r2SCAN + transition-state theory predicts that the interstitial H2 molecule in InGaZnO4 (amorphous, 3 K/ps cooling) (mean over sites beside voids) (remark: a learned potential made the glass; not checked against measurements) has a log10 of the lowest-barrier hop's rate per second (charge 0, from H2 to one H on metal and a hydroxyl, at 100 °C) of 4.9, a log10 of the lowest-barrier hop's rate per second (charge 0, from H2 to one H on metal and a hydroxyl, at 250 °C) of 7.0 and a log10 of the lowest-barrier hop's rate per second (charge 0, from H2 to one H on metal and a hydroxyl, at 400 °C) of 8.1.

ωB97X-D3(BJ) gives gaseous RuO4⁻ (doublet, anion of: ruthenium tetroxide) a zero-point energy of 0.322 eV, a lowest harmonic wavenumber of 222 cm-1 and a highest harmonic wavenumber of 971 cm-1.

r2SCAN+rVV10//rev-vdW-DF2 predicts that the reaction cyclo[C(C(CH2)(CH3))CHCHC(CH2)CHCH]* → cyclo[C(C(CH)(CH3))CHCHC(CH2)CHCH]* + H* on Ru(0001) (remark: not checked against measurements) has a reaction energy (each species adsorbed separately) of -0.25 eV.

rev-vdW-DF2 with spin-orbit coupling predicts that an antiparallel bilayer of boron phosphide on WS2 in AbA Cb stacking (sites lettered from the bottom, anions in capitals, strained to a common lattice) (remark: not checked against measurements) has a valence band maximum relative to the vacuum above (at K) of -5.247 eV, a share of the valence band maximum on layer 1 from the bottom of 42 %, a share of the valence band maximum on layer 2 from the bottom of 57 %, a conduction band minimum relative to the vacuum above (at K) of -4.412 eV, a share of the conduction band minimum on layer 1 from the bottom of 2 % and a share of the conduction band minimum on layer 2 from the bottom of 98 %.

r2SCAN+rVV10 on rescaled rev-vdW-DF2 geometries gives a single copper atom substituted into the rhodium lattice 1.2 Å beneath the (110) face (remark: the same calculation in rev-vdW-DF2 missed its lab check on pure metals) a substitution energy (Cu taken from solid Cu, Rh returned to solid Rh) of 0.17 eV and a segregation energy (from the like site 5.2 Å deep, negative if this site is favored) of -0.09 eV.

r2SCAN meta-GGA predicts that C54 TiSi2 with As substituted on Si sites at the (131) twin boundary (substituting for Si 1.5 Å from the boundary plane, one solute atom per 0.73 nm², with a the shortest axis and c the longest) (remark: not checked against measurements) has a segregation energy from a substitutional site in bulk TiSi2 (negative if bound) of 0.06 eV.

optB88-vdW//rev-vdW-DF2 predicts that an adlayer of NiCp on Ni/Si-terminated NiSi(111) (1.16 nm² cell) (remark: not checked against measurements) has a mean formation energy per adsorbate (0.9 per nm², against Ni(s), CH4(g) and H2(g)) of 4.07 eV, a mean formation energy per adsorbate (1.7 per nm², against Ni(s), CH4(g) and H2(g)) of 4.08 eV, a mean formation energy per adsorbate (2.6 per nm², against Ni(s), CH4(g) and H2(g)) of 4.10 eV, a mean formation energy per adsorbate (3.5 per nm², against Ni(s), CH4(g) and H2(g)) of 4.51 eV and a mean formation energy per adsorbate (4.3 per nm², against Ni(s), CH4(g) and H2(g)) of 4.92 eV.

ωB97X-D3(BJ) predicts that an intermediate formed en route from RhCl(CO)2 and SiHCl3 to Rh(SiCl3)(CO)2 and HCl in the gas phase (singlet, whose only reacting bonds are the old Rh-Cl and the new Rh-Si, off the path) has an entropy at 298 K and 1 bar relative to the separated reactants of -168.8 J/(mol K), a Rh-H distance (additional bond between the two reactants) of 1.57 Å, a Rh-H Mayer bond order (additional bond between the two reactants) of 0.79 and a total Hirshfeld charge on the first reactant's atoms of 0.11 e.

CCSD(T)//ωB97X-D3(BJ) gives dissociative electron capture by gaseous CoF3 to give CoF2 + F⁻ (remark: not checked against measurements) a thermochemical threshold energy at 0 K of -0.22 eV.

ωB97M-V//ωB97X-D3(BJ) gives dissociative electron attachment to gas-phase Re(OH)2 forming OH⁻ and Re(OH) (remark: not checked against measurements; a ground state's spin is unsure) a thermochemical threshold energy at 0 K of 2.86 eV.

r2SCAN on r2SCAN+rVV10 geometries predicts that a surface N atom (bonded to 2 Si, and to Hf of the adsorbate; 1.5 Å below the adsorbate-free surface's top heavy atom) beside the adsorbed product of the step Hf-N-H* + SiH2Cl2 → Hf-N-SiH2Cl* + HCl (earlier: HfCl4 binds at N-H and loses Cl as HCl, then NH3 replaces the grafted group's Cl with NH2, releasing HCl (three times)) on β-Si3N4 (0001) with surface densities of 6.0 nm⁻² for NH2 and 6.0 nm⁻² for NH (coverage 0.67 per nm²) (remark: the product may have lower forms) has a Bader charge of N (ground state) of -2.16 e and a Bader charge of N (with the core hole, counting its charge) of -1.63 e.

r2SCAN+rVV10 gives a vacuum-separated Hf0.5Zr0.5O2 (001) slab containing 6 cation planes and constructed from the nonpolar orthorhombic structure (space group Pbcn) (indexed on a 5.0 × 5.7 × 5.2 Å cell, Hf and Zr in alternate planes, bare) (remark: not checked against measurements) an effective coordination number in cation layer 1 (counted from the surface, mean of both faces) of 4.6, an effective coordination number in cation layer 2 (counted from the surface, mean of both faces) of 5.8 and an effective coordination number in cation layer 3 (counted from the surface, mean of both faces) of 5.8.

HSE06 on r2SCAN geometries gives an O atom (bonded to 3 Ga; to 4 Ga without the defect; 3.02 Å from the defect) at an O vacancy (charge +2; the missing O was bonded to 3 Ga; nearest metals Ga at 2.3 Å, Ga at 2.3 Å, Ga at 2.6 Å, Ga at 2.8 Å and Ga at 3.5 Å) in amorphous GaZnO_x (Ga/Zn = 5/1) (remark: such values missed their lab check; a learned potential made the glass) a quadrupole coupling C_Q of ¹⁷O of 3.43 MHz.

r2SCAN+rVV10 predicts that Cu(111) with adsorbed I2 and no other surface species or termination layer (coverage 1.14 per nm², reacted: split into 2 × I (on Cu), 1 I-I bond opened) has a shortest bond from adsorbate I to surface Cu of 2.65 Å.

PBEsol + Boltzmann transport with a constant mean free path predicts that CaBe2Ge2 (P4/nmm) (r2SCAN structure) (remark: not checked against measurements) has a transverse orbital magnetoresistance Δρ/ρ (averaged over three axes, with field times mean free path at 100 T nm) of 1.9 %, a transverse orbital magnetoresistance Δρ/ρ (averaged over three axes, with field times mean free path at 1000 T nm) of 77 %, a longitudinal orbital magnetoresistance Δρ/ρ (averaged over three axes, with field times mean free path at 100 T nm) of 0.73 % and a longitudinal orbital magnetoresistance Δρ/ρ (averaged over three axes, with field times mean free path at 1000 T nm) of 11 %.

transition-state theory with Eckart tunneling on r2SCAN-D4//ωB97X-D3(BJ) gives the gas-phase silylation NbCl5 + SiH4 → Nb(SiH3)Cl4 + HCl (remark: not checked against measurements) a log10 of the rate constant in cm³ molecule⁻¹ s⁻¹ (100 °C, high-pressure limit) of -29.6, a log10 of the rate constant in cm³ molecule⁻¹ s⁻¹ (200 °C, high-pressure limit) of -26.0, a log10 of the rate constant in cm³ molecule⁻¹ s⁻¹ (300 °C, high-pressure limit) of -23.6 and a log10 of the rate constant in cm³ molecule⁻¹ s⁻¹ (400 °C, high-pressure limit) of -21.9.